Simulation summary

formula & space group & theory & result \\
\hline
B$_4$Ni$_5$Y$_2$ & No. 12 & r2SCAN & net magnetization 0.00 Bohr magnetons per atom \\
(110) Rh$_4$Sn$_4$Sr$_3$ surface & No. 217 & r2SCAN & surface energy γ 1.04 J/m^2 \\
(001) CuGe$_4$Hf$_4$ surface & No. 12 & r2SCAN & E$_{vac}$ − E$_F$ 4.18 eV \\
O$_6$Pb$_4$Ti & No. 9 & HSE06 & net magnetization 0.00 Bohr magnetons per atom \\